Computed values

rhombohedral RuCo3Si4 (ruthenium cobalt silicide) [R3], under uniaxial strain of +1% in the [1-100] direction by DFT (PBEsol) => strain averaged over the two transverse directions -0.286 %
rhombohedral ordered Ga0.6Al0.4Sb [R3m], under uniaxial strain of -1.5% in the [1-100] direction by DFT (PBEsol) => strain averaged over the two transverse directions 0.388 %
NaZnP [P4/nmm], +3% uniaxial strain along [001] by DFT (PBEsol) => strain averaged over the two transverse directions -0.485 %
trigonal SrCd2As2 (strontium cadmium arsenide) [P-3m1], under uniaxial strain of +1% in the [1-100] direction by DFT (PBEsol) => strain averaged over the two transverse directions -0.255 %
Ga3Al2As3Sb2 [I-4m2], +0.75% uniaxial strain along [110] by DFT (PBE) => strain averaged over the two transverse directions -0.225 %
rhombohedral GaAlO3 (gallium aluminum oxide) [R3c], under uniaxial strain of -2% in the [0001] direction by DFT (PBE) (remark: doubtful) => strain averaged over the two transverse directions 0.412 %
trigonal InAl2P3 (indium aluminum phosphide) [P3m1], under uniaxial strain of +2% in the [1-100] direction by DFT (PBE) => strain averaged over the two transverse directions -0.494 %
trigonal In3GaTeSe3 [P3m1], under uniaxial strain of +2% in the [0001] direction by PBE+D3(BJ) => strain averaged over the two transverse directions -0.229 %
rhombohedral CdSnS2 (cadmium tin sulfide) [R3m], under uniaxial strain of +1.5% in the [1-100] direction by PBE+D3(BJ) => strain averaged over the two transverse directions -0.554 %
AgScSe2 [I41/amd], +1% uniaxial strain along [110] by DFT (PBE) => strain averaged over the two transverse directions -0.484 %
trigonal intermetallic AuCuSn2 [P3m1], under uniaxial strain of -2% in the [0001] direction by r2SCAN meta-GGA => strain averaged over the two transverse directions 0.552 %
La2YAl3O9 [P-3m1], +1.6% uniaxial strain along [11-20] by r2SCAN meta-GGA => strain averaged over the two transverse directions -0.329 %
tetragonal copper(I) sulfide, under uniaxial strain of +0.5% in the [110] direction by r2SCAN meta-GGA => strain averaged over the two transverse directions -0.206 %
trigonal ordered W0.25Mo0.75N [P-3m1], under uniaxial strain of -2% in the [1-100] direction by DFT-LDA => strain averaged over the two transverse directions 0.524 %
trigonal zirconium diselenide [P-3m1], under uniaxial strain of -4.5% in the [11-20] direction by PBE+D3(BJ) => strain averaged over the two transverse directions 0.757 %
wurtzite CuCl [P63mc], -0.8% uniaxial strain along [1-100] by DFT (PBE) => strain averaged over the two transverse directions 0.302 %
trigonal ordered Cd0.5Zn0.5Te [P3m1], under uniaxial strain of -1.5% in the [11-20] direction by DFT (PBEsol) => strain averaged over the two transverse directions 0.451 %
gray arsenic [R-3m], under uniaxial strain of +1.2% in the [1-100] direction by PBE+D3(BJ) => strain averaged over the two transverse directions -0.369 %
trigonal ordered WSe1.25Te0.75 [P3m1], under uniaxial strain of -1% in the [1-100] direction by PBE+D3(BJ) => strain averaged over the two transverse directions 0.174 %
hexagonal Ti4ZnPbC2 (titanium zinc lead carbide) [P-6m2], under uniaxial strain of -2% in the [11-20] direction by DFT (PBE) => strain averaged over the two transverse directions 0.428 %
hexagonal intermetallic NiPt [P-6m2], under uniaxial strain of +1.2% in the [0001] direction by DFT (PBEsol) => strain averaged over the two transverse directions -0.332 %
tetragonal LiSrGaP2 (lithium strontium gallium phosphide) [I-4m2], under uniaxial strain of +1% in the [110] direction by DFT (PBEsol) => strain averaged over the two transverse directions -0.276 %
γ-TiCu, under uniaxial strain of -1.5% in the [110] direction by r2SCAN meta-GGA => strain averaged over the two transverse directions 0.465 %
rutile titanium dioxide [P42/mnm], under uniaxial strain of -1% in the [001] direction by DFT (PBEsol) => strain averaged over the two transverse directions 0.335 %
Hg4Zn4S7Se [P3m1], -4.5% uniaxial strain along [0001] by DFT (PBE) => strain averaged over the two transverse directions 1.486 %
rhombohedral ZrHfGeN [R3m], under uniaxial strain of -3% in the [0001] direction by DFT (PBEsol) => strain averaged over the two transverse directions 1.192 %
hexagonal intermetallic NiFe [P-6m2], under uniaxial strain of -2.4% in the [1-100] direction by DFT (PBEsol) => strain averaged over the two transverse directions 0.807 %
hexagonal Li2SrHfGe2 (lithium strontium hafnium germanide) [P-62m], under uniaxial strain of -3.6% in the [11-20] direction by DFT (PBE) => strain averaged over the two transverse directions 0.753 %
hexagonal yttrium orthoaluminate [P63/mmc], under uniaxial strain of -1.6% in the [1-100] direction by r2SCAN meta-GGA => strain averaged over the two transverse directions 0.517 %
tetragonal Sr2ZrTiO6 (strontium zirconium titanium oxide) [I4/m], under uniaxial strain of +1% in the [001] direction by r2SCAN meta-GGA => strain averaged over the two transverse directions -0.287 %
Si2GeSn [P3m1], +0.5% uniaxial strain along [0001] by r2SCAN meta-GGA => strain averaged over the two transverse directions -0.085 %
ZnSiS3 [R3c], +2% uniaxial strain along [0001] by DFT (PBE) => strain averaged over the two transverse directions -0.287 %